Crystal; Symmetry; Case; Method; Calculated smallest direct gap [eV]
orthorhombic BaSe2Zn; Pnma; (001) surface, 15.2 Å film; HSE06; 2.625
orthorhombic MgSe2Zn; Pmn2_1; (100) surface, 8.2 Å film; HSE06; 3.326
cubic CaSnSr; F-43m; (110) surface, 13.6 Å film; r2SCAN; 0.687
orthorhombic C3Si2Ti; Imm2; -; optB86b-vdW; 1.035